Calculated properties

[DFT-r2SCAN] theta-Al₂O₃, Siᵢ, in the lowest form on its migration path (remark: not checked against measurements): relaxation volume (charge 0) = 19.4 Å³